First-principles data

Within r²SCAN ΔSCF on r²SCAN+rVV10 geometries, a surface Ge atom (bonded to 3 Ge, and to Si of the adsorbate; 0.5 Å below the adsorbate-free surface's top heavy atom; one of 2 alike) beside the adsorbed product of the step Si2Cl6 → SiCl3* + SiCl3* (SiCl3 = trichlorosilyl) on bare Ge(100), with buckled dimers (p(2×2)) (coverage 0.78 per nm²) (remark: its lab check passed, but had no case like this; a 3p hole stands in for the 3d one; the product may have lower forms) is found to have a Ge 3d5/2 binding energy (referenced to the vacuum level of the adsorbate-free surface, calibrated to one measured line) of 33.86 eV, a Ge 3d5/2 binding energy shift relative to the substrate peak of 0.06 eV, an initial-state term of ΔEB(Ge 3d5/2) relative to the substrate line of -0.05 eV and a core-hole screening contribution to the Ge 3d5/2 BE shift relative to the substrate signal of 0.11 eV.